Simulation summary

reaction NH3* + F* → NH2* + HF* on Mo(321) precovered with 7.2 F per nm², lateral cell area: 1.11 nm² by r2SCAN+rVV10//rev-vdW-DF2 (remark: the same calculation in rev-vdW-DF2 missed its lab check on clean surfaces' barriers; an adsorbed state may be short-lived) => reverse activation barrier from the separately adsorbed products 0.38 eV